{"compound": "CaAc2Ge2(110) surface", "space_group": "P4/mbm", "method": "r²SCAN+rVV10", "specific surface energy [J m-2]": 1.10}
{"compound": "Th5CSb3", "space_group": "P63/mcm", "system": "(11-22) surface", "method": "DFT (r2SCAN)", "specific surface energy [J m-2]": 1.09}